Simulation summary

LiNdOS [P4/nmm, #129] by DFT-PBEsol -> ΔH_f -2.41 eV per atom